HISS + one-dimensional multiphonon theory with HSE06 coupling run on wurtzite GaN, vacancy–Cd defect pair (VGa–CdGa), net spin 3 μB at charge -1 and 2 μB at charge -2 (remark: the spin is unsure; the pair isn't bound at some charges; from an extrapolated curve; such values missed their lab check badly, and real capture can be far faster) finished: electron capture cross-section σ_n at room temperature via direct multiphonon emission, defect charge q = -1 before capture = 2e-24 cm²
DD-r2SCAN + one-dimensional multiphonon theory with HSE06 coupling run on diamond cubic Si (Fd-3m), Cr–Au defect pair (Cr_i–Au_Si), net spin 2 μB at charge +1 and 3 μB at charge 0 (remark: may be a broken-symmetry spin state; other routes probably dominate; such values missed their lab check badly, and real capture can be far faster) finished: direct multiphonon-emission cross section for valence-band hole capture at room temperature, q = 0 = 1.1e-15 cm²
DD-r2SCAN + one-dimensional multiphonon theory with HSE06 coupling run on sapphire (Al2O3), Co substitutional on Al (CoAl), net spin 2 μB at charge 0 and 3 μB at charge -1, in a metastable form at charge 0 (remark: a lower electronic state was found; from an extrapolated curve; other routes probably dominate; such values missed their lab check badly, and real capture can be far faster) finished: direct multiphonon-emission cross section for valence-band hole capture at room temperature, q = -1 = 5.8e-21 cm²
HSE06 + one-dimensional multiphonon theory run on 4H-SiC, O–Si defect pair (O_i–Si_C), on the quasi-cubic site of C, net spin 1 μB at charge +1 and 0 μB at charge 0 (remark: one charge is never the lowest (negative U); other routes probably dominate; such values missed their lab check badly, and real capture can be far faster) finished: electron capture cross-section σ_n at room temperature via direct multiphonon emission, defect charge q = +1 before capture = 1e-18 cm², electron capture cross-section σ_n at 150 K via direct multiphonon emission, defect charge q = +1 before capture = 3.8e-19 cm², electron capture cross-section σ_n at 450 K via direct multiphonon emission, defect charge q = +1 before capture = 3.2e-18 cm², electron trapping coefficient at room temperature via direct multiphonon emission, trap charge state +1 prior to capture = 2e-11 cm³/s, activation energy of the electron capture cross-section near 300 K, charge state +1 = 0.06 eV
r2SCAN + one-dimensional multiphonon theory with HSE06 coupling run on HfZrO4 (Pc), Fe on Hf's site, net spin 5 μB at charge -1 and 4 μB at charge -2 (remark: such values missed their lab check badly, and real capture can be far faster) finished: electron capture cross-section σ_n at room temperature via direct multiphonon emission, defect charge q = -1 before capture = 1.9e-19 cm²
HSE06 + one-dimensional multiphonon theory run on monoclinic ZrO2, C at an interstitial site (C_i), net spin 1 μB at charge +3 and 0 μB at charge +2, in a metastable form at charge +2 (remark: one charge is never the lowest (negative U); other routes probably dominate; such values missed their lab check badly, and real capture can be far faster) finished: electron capture cross-section σ_n at room temperature via direct multiphonon emission, defect charge q = +3 before capture = 3.4e-15 cm², electron capture cross-section σ_n at 150 K via direct multiphonon emission, defect charge q = +3 before capture = 2.9e-15 cm², electron trapping coefficient at room temperature via direct multiphonon emission, trap charge state +3 prior to capture = 2.3e-08 cm³/s, activation energy of the electron capture cross-section near 300 K, charge state +3 = 0.02 eV
HISS + one-dimensional multiphonon theory with HSE06 coupling run on α-quartz SiO2 (P3221), vacancy–Al defect pair (VO–AlSi), net spin 0 μB at charge +1 and 1 μB at charge 0, in a metastable form at charge 0 (remark: one charge is never the lowest (negative U); one vibration describes it poorly; from an extrapolated curve; near or past the s-wave limit, so it only shows fast capture; such values missed their lab check badly, and real capture can be far faster) finished: electron capture cross-section σ_n at room temperature via direct multiphonon emission, defect charge q = +1 before capture = 6.2e-12 cm²
DD-r2SCAN + one-dimensional multiphonon theory with HSE06 coupling run on monoclinic HfO2 (P21/c), C on O's site next to Si on Hf's site, on the O site with 4 Hf neighbours at a mean 2.20 Å, net spin 1 μB at charge +1 and 0 μB at charge 0 (remark: it has rearranged away from the named sites; one charge is never the lowest (negative U); other routes probably dominate; such values missed their lab check badly, and real capture can be far faster) finished: electron capture cross-section σ_n at room temperature via direct multiphonon emission, defect charge q = +1 before capture = 2.7e-19 cm²
HISS + one-dimensional multiphonon theory with HSE06 coupling run on bixbyite In2O3 (Ia-3), Na substitutional on In (NaIn), on the In site with 6 O neighbours at a mean 2.18 Å, net spin 1 μB at charge -1 and 0 μB at charge -2 (remark: one charge is never the lowest (negative U); the host also self-traps holes; from an extrapolated curve; near or past the s-wave limit, so it only shows fast capture; such values missed their lab check badly, and real capture can be far faster) finished: direct multiphonon-emission cross section for valence-band hole capture at room temperature, q = -2 = 1.3e-13 cm²
r2SCAN + one-dimensional multiphonon theory with HSE06 coupling run on cubic GaAs, vacancy–Se defect pair (VAs–SeAs), net spin 1 μB at charge -1 and 0 μB at charge -2, in a metastable form at charge -1 (remark: one charge is never the lowest (negative U); the same atoms are lower as another defect; it has rearranged away from the named sites; from an extrapolated curve; other routes probably dominate; such values missed their lab check badly, and real capture can be far faster) finished: direct multiphonon-emission cross section for valence-band hole capture at room temperature, q = -2 = 9e-19 cm²
HSE06 + one-dimensional multiphonon theory run on β-Ga2O3 (C2/m), P on O's site, on the O site with 4 Ga neighbours at a mean 2.01 Å, net spin 1 μB at charge +4 and 0 μB at charge +3 (remark: it has rearranged away from the named sites; one charge is never the lowest (negative U); the same atoms are lower as another defect; an unsure charge correction; one vibration describes it poorly; other routes probably dominate; such values missed their lab check badly, and real capture can be far faster) finished: electron capture cross-section σ_n at room temperature via direct multiphonon emission, defect charge q = +4 before capture = 2.9e-17 cm², electron capture cross-section σ_n at 150 K via direct multiphonon emission, defect charge q = +4 before capture = 3.2e-17 cm², electron capture cross-section σ_n at 450 K via direct multiphonon emission, defect charge q = +4 before capture = 3.7e-17 cm², electron trapping coefficient at room temperature via direct multiphonon emission, trap charge state +4 prior to capture = 6.4e-10 cm³/s, activation energy of the electron capture cross-section near 300 K, charge state +4 = 0.01 eV